DFT results

SnMnOCl2 [Cmcm, No. 63]
functional: r2SCAN+U+rVV10
electrons per atom (filled shells, O 2p): 5.1
band centre from the valence band top (filled shells, O 2p): -2.98 eV
electrons per atom (filled shells, Cl 3p): 5.5
band centre from the valence band top (filled shells, Cl 3p): -3.57 eV